Crystal & Symmetry & System & Functional & Energy of formation [eV] \\
\hline
rhombohedral ordered MnS₀.₂₅Se₁.₇₅ & R3, no. 146 & neutral Mn vacancy (next to 6 Se), supercell size: 24 atoms, reference: pure elements & PET-OMat-S (machine-learned potential) & 1.6 \\